Simulation summary

* O-form diphosphorus pentoxide: r2SCAN net spin moment 0.00 μB per atom